Computed values

[r2SCAN meta-GGA] InScGe2O7 (C2), on the lattice of YScGe2O7: mean distance to the closest neighbouring atom = 1.828 Å, mean distance d_avg of the 6 nearest atoms from the In site = 2.223 Å
[SevenNet-0 (machine-learned potential)] ordered In0.5Ga0.5AlO3 (Cm) (remark: doubtful: it relaxed to a cell whose proportions differ from the given one's by over 8%): compression modulus = 146 GPa
[GW (G₀W₀@HSE06)] HfSn2PtS8 (P3m1), +2.4% biaxial strain in the (0001) plane: computed band gap = 1.58 eV
[r2SCAN meta-GGA] PtCo4V2GeSi4 (I4mm), at p = 2.5 GPa: net magnetic moment μ = 0.26 Bohr magnetons per atom
[r2SCAN-L] TaRh (Pmma) (remark: doubtful: it includes the strain energy of another functional's geometry): ΔH_f = -0.43 eV atom⁻¹
[vdW-DF-C09] Al6CuTi2Pt3 (Cmmm): ΔH_f = -0.66 eV atom⁻¹
[rVV10] carbon oxysulfide (R3m), at p = 2 GPa: mean atomic volume = 17.5 A^3/atom
[r2SCAN+rVV10] NiCu6Al (P4/mmm): mean atomic volume = 11.4 A^3/atom